Computed values

## gas-phase formation of Al(CH3)2Cl and CH4 from Al(CH3)3 and HCl by protonolysis
ωB97X-D3(BJ) results
Al-Cl distance (new bond, first product): 2.11 Å
MBO(Al–Cl) for the new bond in the first product: 1.14
q_Al (Hirshfeld, product 1): 0.58 e
H–C internuclear separation for the new bond in the second-listed product: 1.10 Å
second-product Mayer bond order for the newly created H–C bond: 1.00

## COOH_ads → CO2_ads + H_ads on silicon-terminated Mo5Si3(110)
harmonic transition-state theory on optB88-vdW//rev-vdW-DF2 results
remark: the same calculation in rev-vdW-DF2 missed its lab check on barriers
log10(kf/s⁻¹) at 200 °C: 5.1
log10(kf/s⁻¹) at 300 °C: 6.4
log10(kf/s⁻¹) at 400 °C: 7.4
log10(k_rev/s⁻¹) at 300 °C, per site at unit coverages: 2.7

## 1:3:6 amorphous In-Ga-Zn oxide (In:Ga:Zn atomic ratio)
DD-PBE0 results
remark: a learned potential made the glass
optical dielectric constant: 3.47

## SiH3* on Co/Si-terminated CoSi2(110), 1.21 nm² of surface per periodic cell
optB88-vdW//rev-vdW-DF2 results
remark: not checked against measurements
average formation energy per adsorbate at a coverage of 0.8 nm⁻², relative to gas-phase SiH4 and H2: -0.95 eV
average formation energy per adsorbate at a coverage of 2.5 nm⁻², relative to gas-phase SiH4 and H2: -0.97 eV
average formation energy per adsorbate at a coverage of 3.3 nm⁻², relative to gas-phase SiH4 and H2: -0.97 eV
average formation energy per adsorbate at a coverage of 4.1 nm⁻², relative to gas-phase SiH4 and H2: -0.96 eV
average formation energy per adsorbate at a coverage of 4.9 nm⁻², relative to gas-phase SiH4 and H2: -0.96 eV
average formation energy per adsorbate at a coverage of 5.8 nm⁻², relative to gas-phase SiH4 and H2: -0.82 eV

## monoclinic HfO2, Br substitutional on O (BrO), O site with 3 Hf ligands, mean bond length 2.08 Å, net spin moment 1 μB when the charge is 0 and 0 μB when it is -1
HSE results
remark: the host also self-traps holes; such energies were too low in their lab check
vertical emission energy for radiative capture of a hole by the defect in charge state -1: 4.82 eV

## NiAl3 [Pnma, #62], Al vacancy defect (VAl)
RPBE + transition-state theory with r2SCAN vibrations results
remark: the same calculation in r2SCAN missed its lab check on diffusion in compounds
log10 Dd ∥ a (defect diffusivity in cm²/s, T = 300 °C): -6.7

## Cl diffusion along the Cu(111)/N-terminated TiN(111) coincidence interface, domain-matched at 4:3 surface unit cells, 30° twist, TiN carrying strains of -2.4% and -2.4%
GGA-PBEsol results
remark: the same calculation in r2SCAN missed its lab check; an idealized interface
Em of the Cl–vacancy complex on Cu sites, ∥ [-101]: 0.67 eV
Em of the Cl–vacancy complex on Cu sites, ∥ [1-21]: 0.67 eV

## the reaction CH3CH(C)NCHCNCCH2* + O* → CH3CH(C)NCHCNCCH* + OH* on Ni(111)
rev-vdW-DF2 results
length of the breaking C-H bond in the transition state: 1.39 Å
H-O bond length in the transition state (forming bond): 1.31 Å
transition-state imaginary-mode wavenumber with immobile slab atoms, sign dropped: 1507 cm-1
transition-state net Bader charge of the adsorbate: -1.89 e
E_ZPE(TS) − E_ZPE(IS): -0.15 eV

## metathesis reaction IrCl(CO)3 + Zn(C2H5)2 → Ir(C2H5)(CO)3 + Zn(C2H5)Cl in the gas phase
r2SCAN-D4//ωB97X-D3(BJ) results
remark: not checked against measurements
enthalpy barrier at 298 K with respect to the free reactants on the singlet potential energy surface: -26.1 kJ/mol

## bare Ru(0001), reaction Hf(MeCp)2Me(OMe) → C14H19HfO* + H* (by C-H scission; Hf(MeCp)2Me(OMe) = methoxo(methyl)bis(methylcyclopentadienyl)hafnium) at a full inhibitor layer of butylphosphonic acid (bound by BuPO3H2 → PC4H10O3* + ½ H2; 5.7 per nm²), 1.57 nm² cell, gas at 10 Pa
transition-state theory on rev-vdW-DF2//r2SCAN+rVV10 results
remark: not checked against measurements; a surface atom is drawn up, over an unknown barrier; from a constrained structure, not a true saddle; the reference layer relaxed to a lower form; with estimated vibrations
log10 of the first-order rate constant for reaction of the adsorbed species, in s⁻¹, at 250 °C: -64.7

## SiO2(0001) (α-quartz, 9.7 geminal SiOH/nm²), etch step (*O)2Si(OH)2 + H2O(g) + H2O(g) → (*O)Si(OH)3 + *OH + H2O(g) (H2O breaking the Si-O back bond, with a second H2O as the proton's relay), computational cell spanning 1.44 nm² in the surface plane
transition-state theory on RPBE//r2SCAN+rVV10 results
remark: r2SCAN+rVV10 missed its lab check on barriers
log₁₀[k(25 °C)/s⁻¹] for reaction from the adsorbed complex: -29.1
log₁₀[k(250 °C)/s⁻¹] for reaction from the adsorbed complex: -11.6

## dissociation of Co(NO)⁺ into Co and NO⁺ in the gas phase
ωB97M-V//ωB97X-D3(BJ) results
remark: not checked against measurements; the double hybrid and the other functionals disagree; spin-contaminated
dissociation energy (T = 0 K): 3.50 eV

## gas-phase dissociative ionization e⁻ + MoCl(PMe3) → Mo(PMe3) + Cl⁺ + 2 e⁻
B2GP-PLYP-D3(BJ)//ωB97X-D3(BJ) results
remark: not checked against measurements; a ground state's spin is unsure
reaction threshold energy from thermochemistry at 0 K: 17.98 eV

## N_O in amorphous In-Ga-Zn-O (In:Ga:Zn = 1:1:2), where the removed O had bonds to In (2.04 and 2.17 Å) and Zn (2.07 and 2.10 Å)
r²SCAN results
remark: a learned potential made the glass; not checked against measurements, and a related check on crystals missed; the RPA puts such levels lower in energy; one site in one model
transition level ε(−/+) measured down from the CBM: 0.54 eV

## O-site vacancy in an amorphous InGaZnO4 model cooled at 270 K/ps, 32 sites able to capture electrons sampled, EF − E_CBM = 0
HSE results
remark: a learned potential made the glass; not checked against measurements
share of sites most stable in charge state +2: 66 %
share of sites most stable in charge state 0: 34 %

## gas-phase dissociation SnCl4(NHMe2)⁺ (in loosely held pieces) → SnCl4 + HNMe2⁺
ωB97M-V//ωB97X-D3(BJ) results
remark: not checked against measurements
dissociation energy (T = 0 K): 0.40 eV

## gas-phase reaction Ni(mmp)2 → Ni(mmp) + mmp, mmp: 1-methoxy-2-methyl-2-propoxo
PBE0-D3(BJ) results
shortest Ni-O distance to the leaving ligand in the reactant: 1.812 Å
largest Ni-O separation between the centre and the leaving ligand in the reactant: 2.097 Å
total Mayer-Wiberg bond order to the leaving ligand: 0.68
q_Bader(LG), reactant (LG = leaving group): -0.61 e
electronic dissociation energy with fragments kept at their geometries in the reactant: 447 kJ/mol

## clean (110) surface of NiAl, surface Ni atom (bonded to 6 Al and 3 Ni, and to P of the adsorbate; 0.2 Å below the adsorbate-free surface's top heavy atom; one of 2 alike) beside reacted PCl3 (split into P (on Al and Ni) and 3 × Cl (on Al and Ni)), surface coverage 1.08 nm⁻²
RPBE ΔSCF on r2SCAN+rVV10 geometries results
remark: its lab check passed, but had no case like this; other products may be lower
Ni 2p3/2 binding energy (referenced to the Fermi level, calibrated to one measured line): 852.82 eV
Ni 2p3/2 chemical shift referenced to the substrate's own Ni 2p3/2 line: -0.05 eV

## vapor-phase oxidative addition (OA) step Pt(PF3)3 + SiH4 → PtH(SiH3)(PF3)3
ωB97M-V on a saddle from the learned potential OrbMol-v2 results
remark: not checked against measurements; DFT didn't confirm this saddle
zero-point-exclusive TS energy relative to the reactants at infinite separation (S = 0 path, elementary step 2 of 2): -29.0 kJ/mol

## EtCOOH adsorbed on Si(100)-(2×1), with one Cl on each dimer atom, coverage 0.85 per nm², reacted: 1 of its O on 1 Si, 1 of its C on 1 Si, inserted into a surface bond, and in the surface 1 Si-Si bond opened
HSE06-D3//r2SCAN+rVV10 results
remark: not checked against measurements; other products may be lower
adsorption energy with surface reaction, referenced to the gas-phase molecule (exothermic negative): -0.26 eV

## clean Ir(111) surface, S atom (bonded to H and C, and to Ir of the surface) of intact adsorbed EtSH, surface coverage 0.98 nm⁻²
r2SCAN ΔSCF on r2SCAN+rVV10 geometries results
remark: not checked against measurements
core-level S 2p3/2 binding-energy shift (relative to S bonded to H and C in gaseous EtSH, after adding the adsorbate-free surface's work function): -0.05 eV
initial-state part of the S 2p3/2 shift (relative to S bonded to H and C in gaseous EtSH, after adding the adsorbate-free surface's work function): 3.00 eV
final-state (screening) part of the S 2p3/2 shift (relative to S bonded to H and C in gaseous EtSH, after adding the adsorbate-free surface's work function): -3.05 eV

## indium zinc oxide (amorphous, 1 In per 2 Zn), In atom (bonded to 5 O; 3.16 Å from the defect) at an O vacancy holding one H (charge +1; as H on metal; the missing O was bonded to 1 In and 2 Zn; nearest metals Zn at 1.9 Å, In at 2.0 Å, Zn at 2.0 Å, In at 3.2 Å and Zn at 3.3 Å)
HSE06 on r2SCAN geometries results
remark: such values missed their lab check, which had only other elements; a learned potential made the glass
¹¹⁵In NQCC (C_Q): 323 MHz

## gas-phase reaction SiCl3CH3 → SiCl2CH3 + Cl
a collision-limit estimate on r2SCAN-D4//PBE0-D3(BJ) with Lindemann falloff results
remark: not checked against measurements
upper-limit log10 k (k in s⁻¹) at 300 °C with 100 Pa of N2 as bath gas: -23.8

## Si(001)-(2×1)-H surface with SB steps (unrebonded), reaction Cl(g) + H* → HCl(g) (abstraction by a radical) at a surface Si atom at a step's edge, cell cross-section 4.73 nm² parallel to the surface
rev-vdW-DF2//r2SCAN+rVV10 results
remark: not checked against measurements; an electron probably moves on adsorption; other bonds change too; the surface has already gained unpaired spins
energy of adsorption before reaction, with negative values for bound states: -1.90 eV